ZrNi2Si6 (space group Immm, no. 71); mBEEF; computed energy band gap: 0.00 eV
V2AlN (space group R-3m), (11-20) surface, 7.1 Å film; hybrid DFT (HSE06); computed energy band gap: 0.00 eV
HfZrAg (1 1 0) surface (space group P4/mmm, no. 123), film 9.0 angstroms in thickness; r2SCAN+SOC; computed energy band gap: 0.00 eV
CdHgS2 (space group Pna21), (100) surface, 7.2 Å film; hybrid DFT (HSE06); computed energy band gap: 2.01 eV
CaPdAlSi2 (1 0 0) surface (space group I-4m2, no. 119), film 6.1 angstroms in thickness; DFT (LDA); computed energy band gap: 0.00 eV
Au5Cu (space group P4/mmm), (110) surface, 6.1 Å film; hybrid DFT (HSE06); computed energy band gap: 0.00 eV
LaRuNAs (space group P4/nmm); DFT-PBEsol; computed energy band gap: 0.00 eV
Ir2O2F3 (space group C2/c), (001) surface, 13.6 Å film; DFT-PBEsol; computed energy band gap: 0.00 eV
Rb2CuVS4 (0 1 0) surface (space group Fddd, no. 70), film 16.6 angstroms in thickness; HSE12s; computed energy band gap: 1.76 eV
AgGaP2S6 (space group C2, no. 5), 2D slab, 1 monolayer; HSE06+D3; computed energy band gap: 2.51 eV
TiPd4 (1 1 0) surface (space group I4/m, no. 87), film 8.7 angstroms in thickness; hybrid DFT (HSE06); computed energy band gap: 0.00 eV
Ge5S2Se2Te (space group Cm, no. 8); hybrid DFT (HSE06); computed energy band gap: 0.38 eV
PbZnTe2 (space group R3m, no. 160), 2D slab, 2 layers thick; HSE06+D3; computed energy band gap: 1.50 eV
In2Ga4Te3S3 (space group Cm); HSE06+D3; computed energy band gap: 1.96 eV
ScTaGa (space group P4/nmm, no. 129); rev-vdW-DF2; computed energy band gap: 0.00 eV
Ca2Ir2Ga (1 0 0) surface (space group Immm, no. 71), film 8.0 angstroms in thickness; DFT (r2SCAN); computed energy band gap: 0.00 eV
BaMg2Sn2 (space group P4/nmm, no. 129); hybrid DFT (HSE06); computed energy band gap: 0.00 eV
WNi2 (1 1 0) surface (space group Immm, no. 71), film 10.6 angstroms in thickness; HISS; computed energy band gap: 0.00 eV
BaMgAu2Ga (space group I-4m2, no. 119); r2SCAN+SOC; computed energy band gap: 0.00 eV
ordered Rb0.5K0.5Cl (1 1 0) surface (space group Fm-3m, no. 225), film 8.1 angstroms in thickness; DFT (r2SCAN); computed energy band gap: 4.97 eV
V3Ru (0 0 1) surface (space group Cmcm, no. 63), film 4.2 angstroms in thickness; vdW-DF3-opt1; computed energy band gap: 0.00 eV
AcOH (1 1 0) surface (space group F-43m, no. 216), film 4.1 angstroms in thickness; hybrid DFT (HSE06); computed energy band gap: 3.96 eV
SrNi4P2 (space group P42/mnm, no. 136); vdW-DF3-opt2; computed energy band gap: 0.00 eV
Zr2Se3Te (space group Cm), sheet, 2 layers; HSE06+D3; computed energy band gap: 0.46 eV
Ca4PdAg (1 1 0) surface (space group P4/mcc, no. 124), film 10.4 angstroms in thickness; mBEEF; computed energy band gap: 0.00 eV
Au2Cu3InSn6 (10-10) surface (space group P-3m1, no. 164), film 3.7 angstroms in thickness; HSE12; computed energy band gap: 0.00 eV
ScIrPtZn (space group F-43m); DFT (r2SCAN); computed energy band gap: 0.00 eV
InGa4Bi (space group P6/mmm, no. 191); vdW-DF3-opt2; computed energy band gap: 0.00 eV
Pd6AuSn (space group P-6m2, no. 187); hybrid DFT (HSE06); computed energy band gap: 0.00 eV
Cr2Rh3 (space group I4/mmm); DFT-PBEsol; computed energy band gap: 0.00 eV
Cs2PoI6 (1 1 1) surface (space group Fm-3m, no. 225), film 13.5 angstroms in thickness; r2SCAN+rVV10; computed energy band gap: 1.90 eV
MgZrPtAg (space group F-43m), (110) surface, 7.0 Å film; DFT (LDA); computed energy band gap: 0.00 eV